First-principles data

DFT (LDA) gives a nanosheet of orthorhombic WMoSe4 (Pmma, #51) (thickness 1 layer) a directionally averaged hole effective mass (harmonic mean) of 0.528 mₑ.